First-principles data

DFT (PBEsol) run on CdMgSSe (P3m1), (0001) plane strained biaxially by -1.5%, remaining dimensions unchanged finished: calculated smallest direct gap = 1.392 eV